With RPBE//rev-vdW-DF2, we obtain for SiH₄* dissociation to SiH₃* + H* on F/Mo(110) with 7.1 F atoms/nm² (1.12 nm² cell) (remark: the layer rearranges into a higher form than its reference, and a lower one may exist; an adsorbed state may be short-lived; it may split as it lands) an activation barrier from the adsorbed reactant of 0.03 eV.
Calculations on the reaction CH2OH* → CHOH* + H* on Ru(0001) precovered with 3.9 O per nm² (1.02 nm² cell) with optB88-vdW//rev-vdW-DF2 (remark: the same calculation in rev-vdW-DF2 missed its lab check on clean surfaces' barriers) yield an activation barrier from the adsorbed reactant of 0.53 eV, a reverse activation barrier from the separately adsorbed products of 0.63 eV and an energy of the transition state less that on the clean surface, both relative to the gas of 0.35 eV.